DFT results

Within GGA-PBEsol, Al3Ti2 (space group #139) is found to have a density of states within about 0.2 eV of the Fermi level of 0.706 states/eV per atom, a shear modulus (Hill average) of 48.83 GPa, a Young's modulus (Hill average) of 127.7 GPa, an elastic constant C11 of 209.7 GPa, an elastic constant C12 of 44.69 GPa and an elastic constant C13 of 82.98 GPa.